When the adsorbed product of the step O-SiMe2(NMe2)* + H → O-SiMe(NMe2)(CH2)* + H2 (earlier: SiMe2(NMe2)2 binds at O-H and loses NMe2 as HNMe2) on α-cristobalite SiO2(101) with 4.9 single silanols per nm² (coverage 0.61 per nm²) is calculated with r²SCAN on r²SCAN+rVV10 geometries (remark: the product may have lower forms), the ΔVL on adsorption with respect to the adsorbate-free substrate is -0.62 eV.